Compound	Symmetry	Case	Theory	Remark	Result
KMo₃O₆	P1̄	-	r²SCAN	-	net spin moment 0.00 μB per atom
Ba7Bi2Te4	P1	(02-1) surface	r2SCAN+rVV10	may be polar	surface energy per unit area 0.57 J/m^2
WMoP₂N₂(012) surface	Pmc2₁	-	r²SCAN	may be polar	surface energy per unit area 2.20 J/m^2
LuCuMg₃S₅	Cmcm	-	r²SCAN	-	shear modulus μ 29 GPa; modulus of elasticity in tension 78 GPa